Ti<sub>2</sub>Se<sub>3</sub>Te (P3m1), +0.5% biaxial strain in the (0001) plane by PBE+D3(BJ) -> volume per atom 22.4 Å³/atom
Pb2SeTe (Pm) by MACE-MPA-0 (machine-learned potential) -> volume per atom 32.8 Å³/atom
Al<sub>3</sub>BP<sub>4</sub> (P-43m) by r2SCAN+D4 -> theoretical minimum vertical band gap 1.533 eV
PbTiSr<sub>2</sub>O<sub>6</sub> (P4/mmm) by DFT-PBE -> theoretical minimum vertical band gap 0.814 eV
ZnInGaTe4 (C2) by HSE06@PBE -> theoretical minimum vertical band gap 1.636 eV
alpha-GaLiO<sub>2</sub>, -1.5% uniaxial strain along [0001] by PBE0@PBE -> theoretical minimum vertical band gap 6.598 eV [experiment: unstrained GaLiO2 (orthorhombic, Pna21): band gap 5.6 eV]
GaSc<sub>2</sub>YN<sub>4</sub> (Cm), at 4 GPa by DFT-PBEsol -> electron band mass 0.29 mₑ
ZrTa2C3 (P-3m1), +3.6% biaxial strain in the (0001) plane by DFT (r2SCAN) -> unit cell dimension a 3.328 Å, lattice constant c 15.40 Å, density 10.99 g/cm3, avg. NN distance r<sub>NN</sub> 2.300 Å, shortest center-to-vertex distance in the Zr coordination polyhedron 2.352 Å, longest center-to-vertex distance in the Zr coordination polyhedron 2.367 Å
EuCoInSn3 (Cmmm) by PBE+U -> magnetization M 1.19 μ_B/atom
MgH<sub>4</sub>O<sub>2</sub>Cl<sub>2</sub> (C2/m) by GW (G₀W₀@PBE) -> theoretical E<sub>g</sub> 8.34 eV
GaIn<sub>3</sub>N<sub>4</sub> (P3m1), -0.8% uniaxial strain along [0001] by hybrid DFT (HSE06) -> theoretical E<sub>g</sub> 0.89 eV
Li7TaO6 (R3) by DFT-PBEsol (remark: doubtful) -> electron band mass 2.38 mₑ
Al<sub>9</sub>Fe<sub>2</sub>Sr (P6/mmm) by DFT-PBE -> E<sub>f</sub> -0.31 eV/atom
NbO<sub>2</sub> (I4<sub>1</sub>/amd), at 6 GPa by SevenNet-0 (machine-learned potential) -> enthalpy relative to the fluorite phase -44.43 meV atom⁻¹
Ge<sub>3</sub>C (C2/m) by PET-OMat-S (machine-learned potential) -> volume per atom 17.3 Å³/atom
SnZnPt<sub>2</sub> (F-43m), at 8 GPa by rev-vdW-DF2 (remark: without LO-TO splitting) -> top zone-centre optical mode 163 cm⁻¹